Computed values

Formula	Space group	Case	Method	Remark	Result
amorphous SiO2 with 4.1 OH per nm²	-	band of the antisymmetric Si-O stretch of O bonded to two Si (one mode per cell) at the reacting site after the step O-H* + Si(nPr)(OMe)3 → O-Si(nPr)(OMe)2* + MeOH, 1.5 nm² cell	DFT-PBEsol	not checked against measurements; one small patch, and a learned potential made the glass; the product may have lower forms; rough, from few k-points	absolute IR intensity A per cell (E ∥ surface, both directions summed) 98 km/mol
gas-phase ion-pair formation e⁻ + W(tBu)Cl5 → WCl5⁻ + tBu⁺ + e⁻	-	-	ωB97M-V//ωB97X-D3(BJ)	not checked against measurements; far from the other functionals	thermochemical onset at 0 K 3.50 eV
wz-AlN:Mg,Hf with 4.17% Mg and 4.17% Hf as percentages of all cation sites	-	zero external stress, random alloy modelled by one Al44Mg2Hf2N48 SQS, no domain walls	DFT (LDA)	the same calculation in r2SCAN+rVV10 missed its lab check	d33 7.9 pm/V; d31 -3.2 pm/V; d15 -3.2 pm/V; d33,f (clamped film, along c) 5.64 pm/V
RuAl	Pm-3m	tensile loading in the [110] direction, uniaxial stress state	DFT-r2SCAN	run without spin, though a magnetic state lies lower at the highest stress	ΔV/V_0 at 1% tensile strain 0.5 %; ΔV/V_0 at 2.5% tensile strain 1.2 %; ΔV/V_0 at 5% tensile strain 2.5 %; ΔV/V_0 at 7.5% tensile strain 3.9 %; ΔV/V_0 at 10% tensile strain 5.4 %; ΔV/V_0 at 12.5% tensile strain 7.1 %
RhAl	Pm-3m	N bound to the Al vacancy, 4 Al and 1 Rh around N, with one Rh hop giving V_Rh + Rh_Al	DFT-r2SCAN	-	QTAIM atomic charge q(N) -2.15 e; N Bader volume 12.9 Å³
4H-SiC	P63mc	interstitial Pd	DFT-HSE06	-	d_min(Pd–C), q = +2 1.84 Å; d_min(Pd–C), q = +1 1.94 Å; d_min(Pd–C), q = 0 1.98 Å
the gas-phase reaction ZrCl3(iPr-amd) → ZrCl3 + iPr-amd	-	iPr-amd: N,N'-diisopropylacetamidinato	PBE0-D3(BJ)	-	shortest Zr-N distance to the leaving group in the reactant geometry 2.177 Å; longest Zr-N contact to the leaving ligand before dissociation, in the reactant 2.193 Å; total WMBO to the leaving ligand 1.16; atoms-in-molecules (AIM) charge on the leaving ligand in the reactant -0.52 e; D_e to unrelaxed fragments 544 kJ mol⁻¹
monoclinic (P21/c) ZrO2 with Ba on 6.25% of the cation sites and W on 6.25% of the cation sites	-	stress-free, one quasi-random Zr28Ba2W2O64 cell	r2SCAN+rVV10	-	ECN of O 3.0; d_mean(O), bond length 2.107 Å
gas-phase addition of CH4 to MoO2Br2 to form Mo(CH3O)(OH)Br2	-	-	transition-state theory with Eckart tunneling on ωB97M-V//ωB97X-D3(BJ)	not checked against measurements; needs a change of spin, so may be far slower; may be far slower at low pressure; a path in another spin may be far faster	log10(k_∞/k_coll) at 100 °C on the singlet surface -51.8; log10(k_∞/k_coll) at 200 °C on the singlet surface -41.8; log10(k_∞/k_coll) at 300 °C on the singlet surface -35.2; log10(k_∞/k_coll) at 400 °C on the singlet surface -30.5
Al(Me-amd)(C2H5)2* dissociation into Al(Me-amd)(C2H5)* and C2H5* on Al/Sc-terminated Al3Sc(111)	-	Me-amd: N,N'-dimethylacetamidinate	r2SCAN+rVV10//rev-vdW-DF2	this method puts whole depositions too far uphill	reaction energy with each species adsorbed separately -0.37 eV
CCHC(CC)CHCHCC on Ru(0001) with 7.9 preadsorbed O atoms per nm²	-	1.02 nm² surface supercell	rev-vdW-DF2	-	total net Bader charge summed over the adsorbate atoms -1.26 e; adsorption-induced work function shift Δφ -1.10 eV; harmonic ν_max of the adsorbate 3066 cm-1
gaseous Mo(cod)(CO)3	-	name: tricarbonyl(1,5-cyclooctadiene)molybdenum	ωB97X-D3(BJ)	-	ZPVE 5.708 eV